Simulation summary

baddeleyite-type hafnium(IV) oxide, C(i) | DD-RSH-CAM (remark: a lower state may be missing; this method missed its lab check) | E(+4/+2) - E_VBM: 2.95 eV | E_CBM - E(+4/+2): 3.83 eV